formula, symmetry, case, method, remark, mean density of states in a window of roughly ±0.4 eV centred on E_F [states/eV per atom]
Ti-Zn-Ga compound Ti5Zn2Ga5, "C2/m, no. 12", -, AM05, -, 0.609
Hf15TiZn4Ge4C8, "P3m1, no. 156", -, hybrid DFT (HSE06), -, 0.314
BaHf4S8, R-3m, "neutral Hf interstitial, 26-atom cell", v2-sregTM, -, 0.363
W-Ru-Zn compound WRu2Zn, "Fm-3m, no. 225", "neutral W vacancy, 32-atom supercell", HSE12s, -, 0.346
Sr2NiSi3 (strontium nickel silicide), "Pmm2, no. 25", "neutral Si-on-Ni antisite defect, 24-atom supercell", AM05, -, 0.447
Sc-Au-Ga compound ScAuGa, "P63/mmc, no. 194", "neutral Ga vacancy, 36-atom supercell", r2SCAN+D3(BJ)-ATM, -, 0.488
Pt-Cu-Al compound PtCu2Al2, "P3m1, no. 156", -, r2SCAN-L, -, 0.336
La2Rh4AgSn3, C222, "Pb substituting for Sn (8-fold site), 1 in 9", DFT (r2SCAN), -, 0.544
Nb4InC2P, P-6m2, -, r2SCAN+D3(BJ), -, 0.389
La-Ru-Ir-Rh compound La6RuIr2Rh, "R3, no. 146", -, HISS, -, 0.448
Ag3Te (silver telluride), "Pm-3m, no. 221", -, AM05, doubtful, 0.224
Au-In-Bi compound Au4In10Bi, "P-1, no. 2", -, DFT (LDA), -, 0.370